Q: What does r2SCAN on r2SCAN+rVV10 geometries give for the adsorbed product of the step O-H* + SiH2(NEt2)2 → O-SiH2(NEt2)* + HNEt2 on α-cristobalite SiO2 (101) with silanol number αOH = 4.9 nm⁻² (single silanols) (coverage 0.61 per nm²) (remark: the product may have lower forms)?
A: The ΔE_vac (adsorbate-covered minus adsorbate-free surface) is -0.55 eV.